the (31-41) twin boundary in WC-type TaN / r2SCAN + Landauer transport (remark: this method missed its lab check on pure metals' clean boundaries; sensitive to the cell, as the crystal has few channels) / specific resistance: 48.9 fΩ m² / mean electron reflection probability: 62.6 % / Landauer conductance per area: 0.01282 ×10¹⁵ S/m²
asymmetric 61.9° grain boundary (1 -5 5)/(-7 -1 1) (Σ17) in bcc Ta / r2SCAN + Landauer transport (remark: this method missed its lab check; may depend on the cell's size; may not be converged) / specific resistance: 0.754 fΩ m² / mean electron reflection probability (incident from the (1 -5 5) grain): 56.1 % / mean electron reflection probability (incident from the (-7 -1 1) grain): 57.3 % / Landauer conductance per area: 0.7524 ×10¹⁵ S/m²
Σ5 (001) twist grain boundary in rock-salt HfN / PBEsol + Landauer transport (remark: the same calculation in r2SCAN missed its lab check on pure metals' clean boundaries) / specific resistance: 1.29 fΩ m² / mean electron reflection probability: 57.9 % / Landauer conductance per area: 0.4490 ×10¹⁵ S/m²